According to DFT-PBEsol, cadmium stannate (space group C2/m) has a lowest optical-branch frequency at the BZ center (negative for an imaginary mode) of 72.86 cm⁻¹. At the GAM level, Co2Fe6Ni2PdPt (space group Cm) (remark: doubtful: it includes the strain energy of another functional's geometry) shows a formation energy from the elements of -0.01 eV per atom. According to r2SCAN+D3(BJ)-ATM, a neutral Sn vacancy in a sheet of Cu2SnCl6 (36-atom cell, from the pure elements) (remark: doubtful: it includes the strain energy of another functional's geometry) has a defect formation energy of 2.35 eV. At the HSE03 level, Pt at the Pd position (site 4 of 5) in FePd14Ta (space group P4/mmm) (on 1 of 28 sublattice sites) shows a density of electronic states g(E) within roughly 0.4 eV on either side of the Fermi level of 0.603 states/eV per atom, a near-E_F spin polarization of -26.52 %, a net spin magnetisation per cell of 10.43 Bohr magnetons and a maximum atom-resolved spin moment of 3.844 Bohr magnetons. According to DFT-PBEsol, In at the Ge position (9-fold site) in Ge4LaNi6 (space group P-6m2) (on 1 of 12 sublattice sites) has a density of electronic states g(E) within roughly 0.4 eV on either side of the Fermi level of 0.594 states/eV per atom. At the HSE12s level, BIr6Sc2(111) (space group Fm-3m) (film thickness 18.4 Å) shows an electron work function of 5.18 eV. At the LAK level, a neutral vacancy on the Mo sublattice in AlCMoTi (space group P63mc) (32-atom supercell, referenced to the pure elements) (remark: doubtful: it includes the strain energy of another functional's geometry) shows a defect formation energy of 3.21 eV. According to DFT (r2SCAN), Al3La2MgPt2 (space group Cm) has a cell parameter a of 11.13 angstrom, a lattice constant b of 4.283 angstrom, a c lattice constant of 7.322 angstrom, a mass density of 7.358 g/cc, a mean NN distance of 2.700 angstrom and a lattice parameter β (conventional cell) of 90.27 deg. According to r2SCAN+rVV10, FeGa4Rh5(110) (space group P4/mmm) (film thickness 4.2 Å) (remark: doubtful) has a near-E_F spin polarization of -28.81 %. According to DFT (r2SCAN), Al at the Ta position in perovskite potassium tantalate (on 1 of 8 sublattice sites) has a net spin magnetisation per cell of 2 Bohr magnetons and a maximum atom-resolved spin moment of 0.229 Bohr magnetons. According to hybrid DFT (HSE06), CaPd2Sn(100) (space group Pmmn) (film thickness 11.4 Å) has a calculated band-gap energy of 0.00 eV. According to SOGGA, Al2OY4 (space group I4/mmm) has a density of electronic states g(E) within roughly 0.2 eV on either side of the Fermi level of 0.594 states/eV per atom. According to DFT (r2SCAN), Pd3Sn4(10-11) (space group R-3m) (film thickness 3.7 Å) has a density of electronic states g(E) within roughly 0.2 eV on either side of the Fermi level of 0.495 states/eV per atom. According to DFT (LDA), ScBiSe3 (space group Cm) has a volume per atom of 24.9 Å³/atom. According to hybrid DFT (HSE06), a neutral vacancy on the O sublattice (site 5 of 10) in MgO5TiZr (space group Cm) (simulation box of 48 atoms) has a calculated widest gap in the density of states around E_F of 3.276 eV and a calculated energy separation between the highest filled and lowest empty states of 1.424 eV. According to vdW-DF-cx, Hf substituting for K in KNbO3 (space group Amm2) (25% Hf) (remark: doubtful: the moment doesn't fit the electron count, so bands are partly filled on this k-mesh) has a net spin magnetisation per cell of 1.24 Bohr magnetons and a maximum atom-resolved spin moment of 0.263 Bohr magnetons.